Computed values

Calculations on In14BiSb (Amm2, No. 38) with r²SCAN yield an energy above hull (E_hull) of 68 meV atom⁻¹.

With r²SCAN, we obtain for TiV4Al5 (P4/mmm, No. 123) an energy above hull (E_hull) of 54 meV atom⁻¹.

Calculations on In2Sn (R-3m) with r²SCAN yield an energy above hull (E_hull) of 43 meV atom⁻¹.

Calculations on C26H22Cl2IrN6 (P-1, No. 2) with r²SCAN+rVV10 yield an energy above hull (E_hull) of 247 meV atom⁻¹, an atomisation energy per atom of 5.12 eV/atom, a density ρ of 1.89 g/cm^3 and a formation energy E_f calculated with spin–orbit coupling (SOC) of -0.016 eV/atom.

With r²SCAN, we obtain for V3AlH3 (Pm-3n) an energy above hull (E_hull) of 3 meV atom⁻¹.

Calculations on Sr3Cr2O7 (Cmce, No. 64) with r²SCAN+U yield an energy above hull (E_hull) of 6 meV atom⁻¹ and a density ρ of 5.41 g/cm^3.

Calculations on AgIn6Sn3 (P21/m) with r²SCAN yield an energy above hull (E_hull) of 78 meV atom⁻¹.

With r²SCAN+U, we obtain for TiNbO4 (I-4m2, No. 119) an energy above hull (E_hull) of 34 meV atom⁻¹, an electronic DOS g(E_F) of 0.22 per eV per atom, a bare linear specific-heat coefficient γ_b of 3.06 mJ/(mol K²) and a density ρ of 4.52 g/cm^3.

Calculations on Ca4RhSn (C2/c, No. 15) with r²SCAN yield an energy above hull (E_hull) of 36 meV atom⁻¹, an atomisation energy per atom of 3.36 eV/atom, an electronic DOS g(E_F) of 0.40 per eV per atom and a bare linear specific-heat coefficient γ_b of 5.64 mJ/(mol K²).

With r²SCAN+U, we obtain for HoVO3 (P2_1/c, No. 14) (remark: 4f levels left out) an energy above hull (E_hull) of 0.0 meV atom⁻¹, a density ρ of 7.90 g/cm^3 and a total magnetic moment without the 4f contribution of 0.00 μB per formula unit.

Calculations on VCrAl (P3m1) with r²SCAN yield an energy above hull (E_hull) of 66 meV atom⁻¹.

Calculations on ZnIn5 (C2/m) with r²SCAN yield an energy above hull (E_hull) of 78 meV atom⁻¹.